First-principles data

formula & space group & functional & electronic DOS in a window of about ±0.4 eV centered on the Fermi energy [states/eV per atom] \\
\hline
N7 Nb2 Ta2 Zr3 & R3m & PBE & 0.398 \\